- Zr₂Si (I4/mcm), (001) in-plane biaxial strain of -1.6%: PBEsol density of states within about 0.2 eV of the Fermi level 0.551 states/eV per atom, energy relative to the unstrained cell 7.877 meV/atom, mean in-plane stress, positive in tension -4.056 GPa
- BaLaCoO₄ (I4mm): MGGAC density of states within about 0.2 eV of the Fermi level 0.316 states/eV per atom, spin polarisation near the Fermi level -48.00 %, largest spin moment on one atom 2.614 μB
- Hf2MoPd (Fm-3m): HSE06 density of states within about 0.2 eV of the Fermi level 0.287 states/eV per atom, mean Fermi velocity 6.104 10⁵ m/s
- Hf2ZrInC (P4/mmm): rev-vdW-DF2 density of states within about 0.2 eV of the Fermi level 0.515 states/eV per atom
- Fe₃Al₂Sn (P3̄m1): r²SCAN density of states within about 0.2 eV of the Fermi level 0.601 states/eV per atom, spin polarisation near the Fermi level -54.22 %, largest spin moment on one atom 2.368 μB
- ZrCuSi₂ (P4/nmm), in the ZrCuGe₂ lattice: optB88-vdW density of states within about 0.2 eV of the Fermi level 0.452 states/eV per atom
- ordered Hf₀.₅Zr₀.₅ZnCuAl (P4̄m2): TM density of states within about 0.2 eV of the Fermi level 0.312 states/eV per atom
- WC-type ZrSe: PBEsol density of states within about 0.2 eV of the Fermi level 0.114 states/eV per atom
- RuCuBi₂O₆ (R3): AM05 (remark: not the ground state; doubtful: this method may have relaxed the cell to another structure than the given one) density of states within about 0.2 eV of the Fermi level 0.532 states/eV per atom, spin polarisation near the Fermi level -9.62 %, largest spin moment on one atom 1.230 μB
- ZrMoC (P31m): SCAN density of states within about 0.2 eV of the Fermi level 0.565 states/eV per atom
- V₆CN₂ (P312): PBEsol density of states within about 0.2 eV of the Fermi level 0.505 states/eV per atom, shear modulus (Hill average) 154.7 GPa, Young's modulus (Hill average) 392.6 GPa, elastic constant C11 490.2 GPa, elastic constant C12 177.6 GPa, elastic constant C13 181.5 GPa
- Pd2GeSb (Pmc21): HISS+SOC density of states within about 0.2 eV of the Fermi level 0.338 states/eV per atom
- orthorhombic WP, -2% [100] uniaxial strain: HSEsol density of states within about 0.2 eV of the Fermi level 0.303 states/eV per atom
- Pt3Se4Te2 (P3m1), at 2 GPa: LDA density of states within about 0.2 eV of the Fermi level 0.347 states/eV per atom
- PtNi₅ (P6̄m2), (0001) in-plane biaxial strain of -0.75%: HSE06 density of states within about 0.2 eV of the Fermi level 0.353 states/eV per atom, spin polarisation near the Fermi level -35.58 %, largest spin moment on one atom 1.152 μB
- Lu₃Al (Pm3̄m): HSE12s density of states within about 0.2 eV of the Fermi level 0.675 states/eV per atom, mean Fermi velocity 4.987 10⁵ m/s